the reaction CH3CH2I* → C2H5* + I* on Mo(110) precovered with 3.6 PF3 per nm², 1.12 nm² cell; r²SCAN+rVV10//rev-vdW-DF2 (remark: the same calculation in rev-vdW-DF2 missed its lab check on clean surfaces' barriers; any barrier to entering the layer is left out; further bonds break past the saddle); Ea,app (from the gas-phase reactant): -1.66 eV